DFT results

Zn$_8$VHf$_3$ [Cm], Zn-site Ga (site 2 of 4), substitution level 1/24
functional: BEEF-vdW
remark: doubtful: it includes the strain energy of another functional's geometry
substitution energy: -0.36 eV

Zr2Si [I4/mcm], Rh substituting for Zr, 1 in 16
functional: GGA-PBEsol
substitution energy: 0.69 eV